ωB97M(2)//PBE0-D3(BJ) gives the gas-phase reaction RhCl3 + SiH4 → RhHCl2 + SiH3Cl (remark: not checked against measurements; a ground state's spin is unsure) a reaction enthalpy at 298 K of -87.4 kJ mol⁻¹.